Simulation summary

BiSb3SeTe5, sheet, +2% uniaxial strain in its plane, at right angles to a shortest lattice vector | PBEsol | theoretical energy band gap: 0.55 eV